Computed values

crystal & symmetry & case & theory & remark & E$_{f}$ [eV] \\
\hline
YCu$_{3}$Ga$_{2}$ & P6$_{3}$/mmc, No. 194 & neutral missing Cu atom (v$_\text{Cu}$) (7-fold site), supercell size: 36 atoms, reference: pure elements & mBEEF & doubtful: it includes the strain energy of another functional's geometry & 0.84 \\